DFT results

With r2SCAN+D3(BJ), we obtain for ZrTaSTe3 (space group P3m1, #156) (under biaxial strain of +3% in the (0001) plane, other dimensions fixed) an average DOS within approximately ±0.2 eV of the Fermi level of 0.645 states/eV per atom, a strain energy of 16.93 meV/atom and a half-trace of the in-plane stress tensor (compression negative) of 3.233 GPa.
Calculations on ZrS2 (space group R-3m, #166) with DFT-LDA yield a formation enthalpy of -1.80 eV atom⁻¹. Measurements on ZrS2 (P-3m1) find a formation enthalpy of -1.956 eV/atom (298 K).
With DFT (PBEsol), we obtain for Zn2In2GaGe (space group P-1) (P-1 order with 33% unlike pairs) a formation enthalpy of 0.07 eV atom⁻¹.
Calculations on CuCr2Te4 (space group Fd-3m, #227) (↑↑↓↓ spin order) with DFT (PBEsol) yield a magnetization M of 0.00 Bohr magnetons per atom. Measurements on CuCr2Te4 (Fd-3m) find a saturation moment per atom of 0.71 μB (approximate value).
Calculations on AgCo7 (space group P-6m2) with r2SCAN meta-GGA yield a theoretical density of 9.390 g cm⁻³, an average distance from each atom to its closest neighbor of 2.475 angstrom, a length of lattice vector a of 5.096 angstrom, a c of 4.092 angstrom and an average of the 12 shortest interatomic distances from the Ag site of 2.557 angstrom.
Calculations on TiFe2Al (space group P4/mmm, #123) ((100) plane strained biaxially by -0.75%) with PET-OMat-S (machine-learned potential) (remark: without LO-TO splitting) yield a highest optical phonon frequency at Γ of 357 cm-1.
Calculations on ordered Ga0.5Al0.5N (space group C2/m, #12) with DFT (PBEsol) yield a transverse elastic wave velocity in the polycrystal of 4.399 km s⁻¹ and a θ_D from elastic constants of 641.9 K.
Calculations on ordered GaTe0.25S0.75 (space group Pm, #6) (+1.12% shear deformation between [100] and [010]) with HSE06+D3 yield a calculated minimum direct energy gap of 2.016 eV, a directionally averaged hole effective mass (harmonic mean) of 0.493 m_e, a strain energy of 0.354 meV/atom and a shear stress of 0.404 GPa.
Calculations on MnCo2Ni9 (space group P4/mmm) with HSE06 hybrid DFT yield an average DOS within approximately ±0.4 eV of the Fermi level of 0.289 states/eV per atom, an electron spin polarization in an energy window around E_F of -34.35 % and a maximum spin magnetic moment on a single atom of 3.936 μ_B.
Calculations on Au4SnGeSb2 (space group Imma, #74) (ordered Imma structure with 46% unlike-atom pairs) with DFT (PBEsol) yield a formation enthalpy of -0.04 eV atom⁻¹.
With BEEF-vdW, we obtain for Cs2ReF2I4 (space group I4/mmm, #139) a calculated E_gap of 0.69 eV.
With DFT (PBEsol), we obtain for V3Cu (space group Cmmm) an atomic volume of 12.5 A^3/atom.